compound	case	theory	remark	result
amorphous InGaZnO_x (In/Ga/Zn molar ratio 3/2/1)	Ga atom (bonded to 4 O; to 5 O without the defect; 2.22 Å from the defect) at an O vacancy (charge +2; the missing O was bonded to 1 In and 2 Ga; nearest metals In at 1.9 Å, Ga at 2.2 Å, Ga at 2.7 Å, Ga at 3.4 Å and Ga at 3.5 Å)	LAK on r2SCAN geometries	such values missed their lab check; a learned potential made the glass; includes a lasting rearrangement of the glass	⁷¹Ga NMR quadrupolar coupling parameter C_Q 19.2 MHz
a-GaZnO (Ga:Zn = 2:1)	Ga atom (bonded to 4 O; 2.62 Å from the defect) at interstitial H (charge -1; as a hydroxyl; nearest metals Ga at 2.5 Å, Ga at 2.5 Å, Ga at 2.6 Å, Ga at 3.0 Å and Ga at 3.1 Å)	r2SCAN meta-GGA	such values missed their lab check; a learned potential made the glass; metals trap two of the electrons; includes a lasting rearrangement of the glass	⁷¹Ga NMR quadrupolar coupling parameter C_Q 13.3 MHz; asymmetry parameter η of the electric field gradient tensor 0.74
a-GaZnO (Ga:Zn = 1:1)	Ga atom (bonded to 4 O; 2.44 Å from the defect) at an O vacancy (charge +2; the missing O was bonded to 2 Ga and 1 Zn; nearest metals Ga at 2.0 Å, Ga at 2.4 Å, Zn at 2.7 Å, Ga at 3.5 Å and Ga at 3.7 Å)	r2SCAN meta-GGA	such values missed their lab check; a learned potential made the glass	⁷¹Ga NMR quadrupolar coupling parameter C_Q -12.2 MHz; asymmetry parameter η of the electric field gradient tensor 0.63
InGaZnO4 in a low-density amorphous state at 5.24 g/cm³	Ga atom (bonded to 4 O; 2.79 Å from the defect) at an O vacancy with one H 2.5 Å away (charge -1; as H on metal; the missing O was bonded to 2 In and 2 Zn; the metals nearest to the vacant site are In at 1.7 Å, Zn at 1.8 Å, In at 2.1 Å, Zn at 2.3 Å and Ga at 3.4 Å)	HSE06 on r2SCAN geometries	such values missed their lab check; a learned potential made the glass; it may ionize in a larger cell; metals trap two of the electrons, and in HSE06 such forms are almost never as stable as charge +1	⁷¹Ga NMR quadrupolar coupling parameter C_Q 15.8 MHz
a-GaZnO (Ga:Zn = 1:2)	Ga atom (bonded to 4 O; 2.80 Å from the defect) at interstitial H (charge -1; as a hydroxyl; nearest metals Ga at 2.4 Å, Ga at 2.5 Å, Zn at 2.8 Å, Ga at 2.8 Å and Zn at 3.3 Å)	r2SCAN meta-GGA	such values missed their lab check; a learned potential made the glass; it may ionize in a larger cell; metals trap two of the electrons, and in HSE06 such forms are almost never as stable as charge +1; includes a lasting rearrangement of the glass	⁷¹Ga NMR quadrupolar coupling parameter C_Q -19.0 MHz; asymmetry parameter η of the electric field gradient tensor 0.07
amorphous InGaZnO_x (In/Ga/Zn molar ratio 2/3/1)	Ga atom (bonded to 4 O at 1.82 to 1.91 Å) (the lower in coupling of 2 such), defect-free, melt-quenched sample 7	r2SCAN with semicore states	such values missed their lab check; a learned potential made the glass	⁷¹Ga NMR quadrupolar coupling parameter C_Q -13.6 MHz
a-InGaO (In:Ga = 2:1)	Ga atom (bonded to 5 O at 1.88 to 2.06 Å), defect-free, melt-quenched sample 4	LAK on r2SCAN geometries	such values missed their lab check; a learned potential made the glass	⁷¹Ga NMR quadrupolar coupling parameter C_Q -23.9 MHz
a-InGaO (In:Ga = 1:5)	Ga atom (with a share of the trapped electrons; neighbours O at 1.89, 1.90 and 2.03 Å; nearest metal In at 2.62 Å; 2.48 Å from the defect) at interstitial H (charge -1; as a hydroxyl; nearest metals Ga at 2.5 Å, Ga at 2.5 Å, Ga at 2.6 Å, Ga at 2.6 Å and Ga at 3.0 Å)	HSE06 on r2SCAN geometries	such values missed their lab check; a learned potential made the glass; metals trap two of the electrons, and in HSE06 such forms are almost never as stable as charge +1	⁷¹Ga NMR quadrupolar coupling parameter C_Q 25.8 MHz; asymmetry parameter η of the electric field gradient tensor 0.86
a-GaZnO (Ga:Zn = 5:1)	Ga atom (bonded to 4 O at 1.84 to 1.87 Å), defect-free, melt-quenched sample 4	r2SCAN with semicore states	such values missed their lab check; a learned potential made the glass	⁷¹Ga NMR quadrupolar coupling parameter C_Q 16.6 MHz
amorphous In-Ga-Zn oxide (In:Ga:Zn = 1:3:6)	Ga atom (neighbours O at 1.82, 1.83 and 1.88 Å; H at 1.61 Å; nearest metal Zn at 2.91 Å; 1.61 Å from the defect) at an O vacancy holding two H (charge 0; as two H on metals; the missing O was bonded to 1 Ga and 3 Zn; nearest metals Ga at 1.6 Å, Zn at 2.1 Å, Zn at 2.2 Å, Zn at 2.7 Å and Zn at 3.4 Å)	r2SCAN meta-GGA	such values missed their lab check; a learned potential made the glass	⁷¹Ga NMR quadrupolar coupling parameter C_Q 8.4 MHz; asymmetry parameter η of the electric field gradient tensor 0.18
a-GaZnO (Ga:Zn = 1:5)	Ga atom (bonded to 4 O at 1.83 to 1.87 Å), defect-free, melt-quenched sample 5	LAK on r2SCAN geometries	such values missed their lab check; a learned potential made the glass	⁷¹Ga NMR quadrupolar coupling parameter C_Q -9.5 MHz
a-InGaO (In:Ga = 1:2)	Ga atom (bonded to 5 O at 1.83 to 2.04 Å), defect-free, melt-quenched sample 3	r2SCAN with semicore states	such values missed their lab check; a learned potential made the glass	⁷¹Ga NMR quadrupolar coupling parameter C_Q -20.7 MHz
amorphous InGaZnO_x (In/Ga/Zn molar ratio 2/1/3)	Ga atom (bonded to 4 O; 2.44 Å from the defect) at interstitial H (charge +1; as a hydroxyl; nearest metals Zn at 2.4 Å, Ga at 2.4 Å, In at 2.4 Å, Zn at 2.6 Å and In at 2.7 Å)	r2SCAN meta-GGA	such values missed their lab check; a learned potential made the glass; includes a lasting rearrangement of the glass; the sign means little, as η is near 1	⁷¹Ga NMR quadrupolar coupling parameter C_Q -16.6 MHz; asymmetry parameter η of the electric field gradient tensor 0.95
Ga2O3 in the amorphous state	Ga atom (bonded to 5 O; 3.79 Å from the defect) at interstitial H (charge -1; as H on metal; nearest metals Ga at 1.6 Å, Ga at 2.8 Å, Ga at 2.9 Å, Ga at 3.0 Å and Ga at 3.2 Å)	LAK on r2SCAN geometries	such values missed their lab check; a learned potential made the glass; usually not the lowest form at this charge	⁷¹Ga NMR quadrupolar coupling parameter C_Q -13.4 MHz
amorphous InGaZnO_x (In/Ga/Zn molar ratio 1/4/1)	Ga atom (bonded to 4 O at 1.83 to 1.87 Å) (the lower in coupling of 2 such), defect-free, melt-quenched sample 8	LAK on r2SCAN geometries	such values missed their lab check; a learned potential made the glass	⁷¹Ga NMR quadrupolar coupling parameter C_Q -13.3 MHz
amorphous In-Ga-Zn oxide (In:Ga:Zn = 4:1:1)	Ga atom (bonded to 4 O at 1.80 to 1.87 Å), defect-free, quenched sample 6	r2SCAN with semicore states	such values missed their lab check; a learned potential made the glass	⁷¹Ga NMR quadrupolar coupling parameter C_Q -17.4 MHz
a-InGaO (In:Ga = 1:1)	Ga atom (bonded to 4 O at 1.81 to 1.89 Å), defect-free, melt-quenched sample 7	r2SCAN with semicore states	such values missed their lab check; a learned potential made the glass	⁷¹Ga NMR quadrupolar coupling parameter C_Q 19.4 MHz
amorphous In-Ga-Zn oxide (In:Ga:Zn = 1:3:2)	Ga atom (bonded to 4 O; 3.55 Å from the defect) (the higher in coupling of 2 such) at interstitial H (charge +1; as a hydroxyl; nearest metals Zn at 2.4 Å, In at 2.5 Å, Zn at 2.6 Å, Ga at 2.8 Å and Zn at 3.5 Å)	LAK on r2SCAN geometries	such values missed their lab check; a learned potential made the glass	⁷¹Ga NMR quadrupolar coupling parameter C_Q 11.1 MHz
amorphous InGaZnO_x (In/Ga/Zn molar ratio 3/1/1)	Ga atom (bonded to 4 O; 3.21 Å from the defect) at interstitial H (charge -1; as a hydroxyl; nearest metals In at 2.4 Å, In at 2.7 Å, In at 2.7 Å, In at 3.0 Å and Ga at 3.2 Å)	r2SCAN meta-GGA	such values missed their lab check; a learned potential made the glass; the structure isn't a minimum in HSE06; it may ionize in a larger cell; metals trap two of the electrons, and in HSE06 such forms are almost never as stable as charge +1; the sign means little, as η is near 1	⁷¹Ga NMR quadrupolar coupling parameter C_Q -19.7 MHz; asymmetry parameter η of the electric field gradient tensor 0.92
amorphous InGaZnO_x (In/Ga/Zn molar ratio 1/1/4)	Ga atom (neighbours O at 1.83, 1.85 and 1.87 Å; H at 1.63 Å; nearest metal Zn at 2.97 Å; 1.63 Å from the defect) at an O vacancy holding two H (charge 0; as two H on metals; the missing O was bonded to 1 In, 1 Ga and 2 Zn; nearest metals Ga at 1.8 Å, Zn at 2.1 Å, In at 2.4 Å, Zn at 2.6 Å and Ga at 3.3 Å)	r2SCAN meta-GGA	such values missed their lab check; a learned potential made the glass; the sign means little, as η is near 1	⁷¹Ga NMR quadrupolar coupling parameter C_Q -6.1 MHz; asymmetry parameter η of the electric field gradient tensor 0.89
amorphous InGaZnO_x (In/Ga/Zn molar ratio 3/1/2)	Ga atom (bonded to 4 O; 2.90 Å from the defect) at an O vacancy holding two H (charge 0; as two H on metals; the missing O was bonded to 1 In and 2 Zn; nearest metals Zn at 2.0 Å, In at 2.0 Å, Zn at 2.3 Å, In at 3.2 Å and Ga at 3.5 Å)	HSE06 on r2SCAN geometries	such values missed their lab check; a learned potential made the glass	⁷¹Ga NMR quadrupolar coupling parameter C_Q 12.5 MHz